## H12 N6 O4 Pd1 [No. 12]
revTPSS results
theoretical E_gap: 0.15 eV

## ordered Ge0.25Si0.75 [No. 156], under biaxial strain of +3% in the (0001) plane, other dimensions fixed
HSE06@PBE results
theoretical E_gap: 0.71 eV

## Ca2AlBiO6 [Fm-3m], at 6 GPa
SCAN results
theoretical E_gap: 1.58 eV

## ordered In0.5Ga0.5As [No. 156], at the lattice parameters of InGaSb2
r2SCANh results
remark: doubtful: the k-mesh, or the interpolation on it, may be too coarse
theoretical E_gap: 0.21 eV
expt.: In0.5Ga0.5As (alloy, F-43m): band gap = 0.72 eV (polycrystal, 300 K, direct, n = 5e16 to 2.5e18 cm-3, photoconductivity)

## ordered Mg0.5Cd0.5SnO3 [No. 146]
PBEsol+D3 results
theoretical E_gap: 1.64 eV

## NaMgF3 [Pnma]
HSE06@PBE results
theoretical E_gap: 9.24 eV

## Li1 O3 Ta1 [No. 167]
HSE06 results
theoretical E_gap: 4.83 eV
expt.: Li1 O3 Ta1 (R3c): band gap = 4.7 eV

## Si11 Sn1 [No. 115]
PBE+D2 results
theoretical E_gap: 0.27 eV